Calculated properties

We ran DFT-PBEsol on ordered Sn₀.₂₅Ge₀.₇₅O₂ (space group C2) and found that its E_form is -1.58 eV per atom.
We ran DFT-PBEsol on ClFHIn (space group Pmmm) and found that its mixing energy relative to InHF₂ and InHCl₂ in the P4/mmm structure is 0.967 meV/atom.
When the (100) surface plane of Pb₃Sr₂ (space group P4/mbm) (film 8.4 angstroms in thickness) is calculated with r²SCAN+D3(BJ) (remark: doubtful: it includes the strain energy of another functional's geometry), the E_surf is 0.68 J/m².
We ran DFT-r2SCAN on a free-standing 2D crystal of S₂Se₁₀Sn₄TaV and found that its near-Fermi-level density of states (DOS, window half-width ≈ 0.4 eV) is 0.261 states/eV per atom and its ΔE_mix vs. isostructural 2D VSn₂SSe₅ and 2D TaSn₂SSe₅ is -1.363 meV/atom.
We ran DFT-PBEsol on the (101̄0) surface plane of tantalum mononitride (space group P6̄2m) (film 12.0 angstroms in thickness) and found that its vacuum work function is 4.44 eV. Experimentally, TaN (phase not stated) has a work function of 4.3 eV (film, approximate, gate metal).
We ran DFT-PBE on a (110)-oriented slab of NiRu (thickness ≈ 9 Å, indexed as {100} in the underlying cubic cell, Al substituted for the outermost Ru) and found that its vacuum work function is 4.40 eV.
We ran PBE+D3(BJ) on a free-standing 2D crystal of S₂Se₄Sn₃ (space group Cm) (thickness of 2 layers) and found that its cleavage energy Ecl is 0.36 J/m².
We ran DFT-PBE on a carbon dopant on a nitrogen site (site 1 of 4) in InN₆Sc₅ (space group Cmmm) (1 out of 12) and found that its a-axis lattice constant is 4.567 angstrom, its b is 13.78 angstrom, its c is 4.539 angstrom, its doped-site bond distance d_avg, averaged over the 6 nearest neighbours is 2.290 angstrom and its relative change in mean atomic volume is 0.881 %.
We ran DFT-r2SCAN on PdPt2Ni12 (space group C2/m) (remark: doubtful: the cells may be in different spin or electronic states, so their differences needn't come from the stated change) and found that its near-Fermi-level density of states (DOS, window half-width ≈ 0.4 eV) is 1.035 states/eV per atom, its spin polarization near EF is -68.88 % and its maximum local spin moment is 0.887 μ_B.
We ran PBE+D2 on a neutral native boron interstitial in calcium hexaboride (space group Pm3̄m) (B-rich limit, 56-atom supercell) (remark: doubtful: it includes the strain energy of another functional's geometry) and found that its energy of formation is 3.57 eV.
When a neutral native ruthenium interstitial in Ru₂Si₂Y (space group I4/mmm) (25-atom simulation cell) is calculated with DFT-r2SCAN, the maximum host-atom displacement Δr_max is 0.589 angstrom.
When the (100) surface plane of AsCoLi (space group P4/nmm) (film 9.4 angstroms in thickness) is calculated with DFT-r2SCAN, the vacuum work function is 4.26 eV.
When CHfNTi (space group P4mm) is calculated with PET-OMAD-S (machine-learned potential), the bulk modulus B is 248 GPa.
When a hafnium dopant on a zirconium site in CNZr₃ (space group R3̄) (1 out of 18) is calculated with DFT-PBE, the near-Fermi-level density of states (DOS, window half-width ≈ 0.4 eV) is 0.594 states/eV per atom.
When a rhenium dopant on a tungsten site in tetragonal tungsten disilicide (1 out of 9) is calculated with DFT-PBE, the near-Fermi-level density of states (DOS, window half-width ≈ 0.4 eV) is 0.149 states/eV per atom.
When CNTi₄ (space group Cmmm) is calculated with DFT-PBEsol (remark: doubtful: it includes the strain energy of another functional's geometry), the E_form is -1.19 eV per atom.
When the (010) surface plane of β-gold monoselenide (film 7.5 angstroms in thickness) is calculated with DFT-r2SCAN (remark: doubtful: it includes the strain energy of another functional's geometry), the E_surf is 0.93 J/m².
When the (0001) surface of hcp Tc (space group P63/mmc) (17.6 Å film) is calculated with DFT-PBE, the vacuum work function is 4.64 eV. Measurements on Tc (P63/mmc) find a work function of 4.58 eV (polycrystal).
We ran DFT-HSE06 on the (001) surface plane of Ge₂O₆Sn (space group C2/c) (film 5.3 angstroms in thickness) and found that its ionization energy is 7.86 eV.
When the (11-20) surface of In2GaP2Sb (space group P3m1) (6.4 Å film) is calculated with DFT-PBEsol (remark: doubtful: it includes the strain energy of another functional's geometry), the E_surf is 0.56 J/m².
We ran r²SCAN+rVV10 on L21 Co₂SnV and found that its net spin moment is 0.75 μ_B/atom. Experimentally, Co2SnV (Fm-3m) has a saturation moment per atom of 0.302 μB (L2_1 Heusler).
When Al₂B₃GaIn₂P₈ (space group Pm) is calculated with PBEsol0 (remark: doubtful: it includes the strain energy of another functional's geometry), the mixing energy relative to InGa₂AlP₄ and InB₂AlP₄ in the Amm2 structure is 28.31 meV/atom.
We ran PET-OMAD-S+D3(BJ) (machine-learned potential) on ordered K₀.₅Na₀.₅GaTe₂ (space group I422) and found that its Hill shear modulus is 20.32 GPa, its E_Hill is 48.93 GPa, its elastic stiffness constant C11 is 48.37 GPa, its elastic stiffness constant C12 is 22.00 GPa, its elastic stiffness constant C13 is 8.38 GPa and its elastic stiffness constant C33 is 74.61 GPa.
When copper chromium disulfide (space group R3m) is calculated with HSEsol, the net spin moment is 0.75 μ_B/atom.